Calculated properties

According to HSE06@PBE, the (11-20) face of α-GeTe (12.7 Å thin film) has a computed band gap of 1.03 eV. Measurements on bulk GeTe (R3m) find an optical gap of 0.8 eV (crystalline, approximate absorption edge, probably Burstein-shifted above the true gap).
At the HSE06 level, the (001) face of platinum tin sulfide (PtSnS) [P213] (6.1 Å thin film) shows a computed smallest direct gap of 1.481 eV.
According to PBEsol, the (11-20) surface of In2PAs [P3m1] (8.4 Å film) has a mean distance to the nearest neighbour of 2.540 Å, a distance between the film's outermost nuclei of 7.003 Å and a shortest distance between two atoms of 2.494 Å.
According to LDA, a substitutional Si impurity at the Ga site in AuGaAl intermetallic [I-4m2] (biaxial ε∥ = +4.5% on (001), doping level 1/8) has a density of states within about 0.4 eV of the Fermi level of 0.293 states/eV per atom.
At the PBEsol level, the (100) surface of HfSiO [P4/nmm] (4.9 Å film) shows a surface energy of 1.52 J/m².
At the PBEsol level, the (001) face of lanthanum manganese silicide (LaMnSi2) [Cmcm] (8.0 Å thin film) shows a surface energy of 1.56 J/m².
At the PBEsol level, Al substituting for Si in chalcopyrite MgSiN2 [I-42d] (25% Al) shows a lattice constant a of 4.636 Å, a lattice constant c of 8.131 Å, a mean distance from the doped site to its 4 nearest neighbours of 1.874 Å and a change in volume per atom of 2.941 %.
According to r2SCAN, a slab cut parallel to the (001) plane of Cu3Al2 intermetallic (~8 Å thick ({210} of the parent cubic lattice), outermost Al replaced by Sn) has a work function of 4.44 eV.
At the PBE level, the (10-10) face of wurtzite CuCl (6.6 Å thin film) shows a surface energy of 0.03 J/m².
According to PBEsol, the (010) face of hafnium zirconium titanium nitride (HfZrTiN3) [Imm2] (4.4 Å thin film) has a mean distance to the nearest neighbour of 2.149 Å, a distance between the film's outermost nuclei of 2.466 Å and a shortest distance between two atoms of 2.122 Å.
According to PBE, the (100) face of MnP-type PtGe [Pnma] (8.7 Å thin film) has a work function of 4.80 eV.
According to MS2, a substitutional Te impurity at the As site in AlIn2P2As [P3m1] (sublattice concentration 1/4) has a computed widest gap near the Fermi level of 0.938 eV and a computed gap between filled and empty levels of 0.000 eV.
According to r2SCAN, the (100) face of titanium nickel germanide (TiNiGe2) [Pmn21] (7.7 Å thin film) has a surface energy of 1.20 J/m².
At the rev-vdW-DF2 level, the (11-20) face of hexagonal MoP (9.7 Å thin film) shows a work function of 4.89 eV.
According to LDA, indium aluminum gallium oxide (In2AlGaO6) [R3] has a density of 6.610 g/cm³, a mean distance to the nearest neighbour of 1.960 Å, a lattice constant a of 5.194 Å, a lattice constant c of 13.62 Å, a mean distance from Al to its 6 nearest neighbours of 1.933 Å and a mean distance from Ga to its 6 nearest neighbours of 2.015 Å.
According to PBE, a substitutional Br impurity at the Te site (next to 2 Na and 4 Sc) in sodium lithium scandium telluride (NaLiSc2Te4) [P4/mmm] (dopant: Br, 12.5%) has a density of states within about 0.4 eV of the Fermi level of 0.208 states/eV per atom.